- amorphous HfO2 with an OH coverage of 6.7 nm⁻², etch step *Hf + *OH + HCl(g) → *Hf-Cl + H2O(g) (HCl turning OH into H2O), 1.19 nm² surface cell: HSE06-D3(BJ)//r²SCAN+rVV10 (remark: not checked against measurements; a barrierless path may exist; a higher saddle may lie on the way; a lower path may exist; one patch of a glass that a learned potential made; the saddle covers only a later part of the step; the saddle covers only part of the step) reverse barrier height referenced to the adsorbed products 0.08 eV